r2SCAN meta-GGA predicts that N incorporated on the As sublattice complexed with Si incorporated on the Ga sublattice in zinc-blende gallium monoarsenide (charge -1, Cs symmetry, local vibrational mode: the highest of 5, shared by the defect's Si and N) has a harmonic wavenumber shift Δν for ¹⁵N-for-¹⁴N substitution at the defect's nitrogen atom of -20.8 cm-1 and an isotopic shift Δν in the harmonic approximation (³⁰Si relative to ²⁸Si at the Si atom of the defect) of -6.7 cm-1.

r2SCAN meta-GGA gives B incorporated on the Ga sublattice complexed with F at an interstitial site in wurtzite gallium mononitride (charge -1, C3v symmetry, local vibrational mode: the highest of 7, shared by the defect's B and F) a Δω$_{harm}$ (¹¹B→¹⁰B at defect B) of 37.4 cm-1 and a harmonic ¹⁴N → ¹⁵N isotope shift for an N atom 2.16 Å from the defect F atom of -0.8 cm-1.

r2SCAN meta-GGA predicts that Mg on Si's site next to interstitial O in 4H-SiC [P63mc] (4H polytype, charge +1, Cs symmetry, local vibrational mode: the only one, mainly a stretch of C-O) has a harmonic ¹⁶O → ¹⁸O isotope shift for the defect O atom of -27.5 cm-1 and a harmonic wavenumber shift on replacing ¹²C with ¹³C at a neighboring site 1.33 Å from the defect O atom of -27.4 cm-1.

r2SCAN meta-GGA gives C incorporated on the O sublattice complexed with Ti incorporated on the In sublattice in bixbyite diindium trioxide (charge +1, C1 symmetry, local vibrational mode: the 2nd highest of 2) (remark: its lab check passed, but had no case like this) a change in harmonic wavenumber when the defect's carbon-12 atom is replaced by carbon-13 of -12.8 cm-1 and a ¹⁶O → ¹⁸O isotope shift of the harmonic frequency for an O atom 1.51 Å from the defect C atom of -11.5 cm-1.

r2SCAN meta-GGA predicts that N incorporated on the O sublattice complexed with H at an interstitial site in tetragonal tin(II) oxide (charge 0, C1 but nearly Cs symmetry, local vibrational mode: the 4th highest of 4, mainly a stretch of Sn-N) (remark: its lab check passed, but had no case like this; may lie within the host's longitudinal optical band) has a harmonic wavenumber shift Δν for ¹⁵N-for-¹⁴N substitution at the defect's nitrogen atom of -4.9 cm-1.

r2SCAN meta-GGA predicts that F on S's site next to N on S's site in 2H-MoS2 [P63/mmc] (2H polytype, at the measured lattice, charge 0, C3v symmetry, local vibrational mode: the 2nd highest of 3, 2-fold degenerate) has a harmonic wavenumber shift Δν for ¹⁵N-for-¹⁴N substitution at the defect's nitrogen atom of -18.9 cm-1.

r2SCAN meta-GGA predicts that C incorporated on the Al sublattice complexed with C incorporated on the O sublattice in corundum (aluminum(III) oxide) (charge 0, C1 symmetry, local vibrational mode: the 3rd highest of 3) (remark: its lab check passed, but had no case like this) has a change in harmonic wavenumber when both of the defect's carbon-12 atoms are replaced by carbon-13 of -15.4 cm-1.

r2SCAN meta-GGA predicts that N incorporated on the Se sublattice complexed with a Se-site vacancy in 2H-tungsten(IV) selenide (2H polytype, at the measured lattice, charge +1, C3v symmetry, local vibrational mode: the 2nd highest of 2) has a harmonic wavenumber shift Δν for ¹⁵N-for-¹⁴N substitution at the defect's nitrogen atom of -12.1 cm-1.